{"formula": "perovskite SrTiO3", "case": "(111) film clamped to the lattice of LaNiO3, space group C2/m, pseudocubic axes a ≤ b ≤ c, single domain at 0 K and fixed strain", "xc": "DFT-LDA", "remark": "the same calculation in r2SCAN+rVV10 missed its lab check; functionals disagree over twofold along one direction; omits the quantum motion that keeps real SrTiO3 non-polar", "smallest principal static dielectric constant εs,min": 136, "intermediate principal value of the static permittivity tensor": 166, "largest principal static dielectric constant": 204}
{"formula": "perovskite-structured SrTiO₃", "case": "(001) film clamped to the lattice of SrVO3, space group I4cm, pseudocubic axes a ≤ b, single domain at 0 K and fixed strain", "xc": "GGA-PBEsol", "remark": "the same calculation in r2SCAN+rVV10 missed its lab check; the cell is polar, so this may be a frozen ferroelectric's response; omits the quantum motion that keeps real SrTiO3 non-polar", "out-of-plane εr between E = −1 and +1 MV/cm": 54.8, "induced out-of-plane polarisation at a field of 1 MV/cm, in the stiffer sense [μC cm⁻²]": 4.02, "out-of-plane energy storage density at 1 MV/cm (stiffer polarity) [J/cm³]": 1.94}